First-principles data

According to PBE0, SrMg2N2 (strontium magnesium nitride) (P-3m1) has a computed direct band gap of 3.459 eV.
According to GGA-PBE, Ir6GeSi2 (P-62m) has a mean density of states in a window of roughly ±0.2 eV centred on EF of 0.876 states/eV per atom.